GGA-PBEsol predicts that NaLiGa<sub>2</sub>Te<sub>4</sub> (I-4, #82) has a formation energy of -0.54 eV per atom.